Simulation summary

DFT (PBE) predicts that Pb2ZrSnO6 (R3m) (-2.25% uniaxial strain along [0001], other dimensions held) has a mean nearest-neighbour distance of 2.134 Å, a shortest Sn nearest-neighbour distance of 2.043 Å and a distance from Sn to its farthest first-shell neighbor of 2.112 Å.
DFT (PBEsol) predicts that ScYAl2O6 (R3) (with the lattice vectors of ScInAl2O6) has a mean nearest-neighbour distance of 1.925 Å and a ⟨d_NN⟩ (Y site, 6-fold coordination) of 2.306 Å.